formula, space group, functional, largest principal hole effective mass [m₀], DOS effective mass m*_DOS (holes) [m₀], effective valence band density of states (300 K) [cm^-3]
monoclinic V2FeS4, C2/m, HSE, 2.5, 2.8, 1.2e+20
tetragonal Ag6SiO8S, I41/amd, HSE06 with spin–orbit coupling, 1.4, 1.2, 3.4e+19
trigonal Ir2SrO6, P-31m, HSE, 5.0, 8.4, 6.1e+20
orthorhombic SnCdSbP, I212121, HSE06 with spin–orbit coupling, 0.40, 0.22, 2.6e+18
rhombohedral Sb2TeSe2, R3m, HSE06 with spin–orbit coupling, 0.29, 0.32, 4.5e+18
orthorhombic SnCdCu2Te2Se2, Fmm2, HSE06 with spin–orbit coupling, 1.2, 0.36, 5.4e+18
trigonal Sb4SiTe7, P-3m1, HSE06 with spin–orbit coupling, 0.58, 0.074, 5.1e+17
rhombohedral InHgAsSe, R3m, HSE06 with spin–orbit coupling, 0.87, 0.32, 4.5e+18